Computed values

| Compound | Space group | System | Method | Remark | Static dielectric constant | lab value |
|---|---|---|---|---|---|---|
| CuLiNaPS4 | I-4, No. 82 | +1.6% biaxial strain in the (001) plane, other dimensions held | DFT-r2SCAN | - | 9.0 | - |
| post-perovskite CaO3Sn | - | +2% uniaxial strain along [100], other dimensions held | r2SCAN+D3(BJ)-ATM | - | 12.9 | unstrained CaO3Sn (Pnma): static permittivity 14 (ceramic) |
| BeAl2Te2Se2 | P1 | - | DFT-r2SCAN | - | 8.7 | - |
| PbTiO3 | R3m | - | DFT-r2SCAN | - | 177.6 | PbTiO3 (phase not stated): static permittivity 200 (approximate, ceramic with PbTiO3 main phase) |
| GeMg4O8Si | P3m1, No. 156 | - | DFT-r2SCAN | - | 7.8 | - |
| Ca3O5Si | P-43m, No. 215 | - | DFT-r2SCAN | - | 10.3 | - |
| Be2Cd3SSe4 | Imm2 | - | DFT-PBEsol | - | 10.0 | - |
| Mg2CdZnTe4 | Pmm2 | - | DFT-PBEsol | - | 9.7 | - |
| BaBr2I2Sr | Pmn2_1, No. 31 | - | DFT-r2SCAN | - | 10.5 | - |
| BaRhO6I | P312 | +2.25% shear strain between [11-20] and [0001] | DFT-r2SCAN | - | 9.7 | - |
| AgF6KRbRh | F-43m, No. 216 | - | DFT-r2SCAN | - | 11.3 | - |
| SrNiTeO6 | P312 | +3.6% biaxial strain in the (0001) plane, other dimensions held | DFT-r2SCAN | - | 11.3 | - |
| Ga2LiRbS4 | I-4, No. 82 | - | DFT-r2SCAN | - | 12.1 | - |
| LiLu2NbO6 | R3, No. 146 | on the lattice of LiSc2NbO6 | DFT-PBEsol | - | 15.9 | - |
| Na2MgHgF6 | R3 | - | DFT-PBEsol | - | 6.9 | - |
| Li3NaO6Sn2 | P1, No. 1 | - | DFT-PBEsol | - | 8.6 | - |
| Al2STeSe | Cc | - | DFT-PBEsol | - | 9.4 | - |
| Mg4S5Zn | I4/m, No. 87 | - | r2SCAN+D3(BJ) | - | 24.3 | - |
| BiSbSe6Y2 | Pm, No. 6 | on the lattice of Y2BiSbS6 | DFT-r2SCAN | doubtful | 27.4 | - |
| Ba3CaSe4 | Cmmm, No. 65 | - | DFT (LDA) | - | 14.9 | - |
| Na6OTe2 | Fm-3m | - | DFT-PBEsol | doubtful | 15.0 | - |
| AcN4VZn2 | I-42m, No. 121 | -2% uniaxial strain along [001] | DFT-PBEsol | - | 22.8 | - |
| Na3PSe3S | R3m | - | DFT-PBEsol | doubtful | 11.0 | - |
| beta-Al2O5Ti | Cmcm, No. 63 | - | DFT-PBEsol | - | 14.0 | - |
| CaCdN4Si2 | I-4, No. 82 | on the lattice of CaZnSi2N4 | r2SCAN+D4 | - | 10.3 | - |
| Br2Cl4Cs2Pb | I4/mmm, No. 139 | - | DFT-PBEsol | doubtful | 7.5 | - |
| LaRb2Te4Y | P2/m, No. 10 | - | DFT-r2SCAN | - | 11.7 | - |
| KLi2S4Sb | I-42m, No. 121 | +3% shear strain between [110] and [001] | DFT-r2SCAN | - | 7.4 | - |
| AgK2O2Rb3Te | P-4m2, No. 115 | - | DFT-PBEsol | - | 8.0 | - |
| Sr3Ca3SiS8 | R-3m | - | DFT-r2SCAN | - | 10.7 | - |
| Cs2I4Mg | I4/mmm, No. 139 | - | DFT-PBEsol | - | 8.9 | - |
| AcK2LaS4 | P2/m, No. 10 | - | r2SCAN+D3(BJ) | - | 11.3 | - |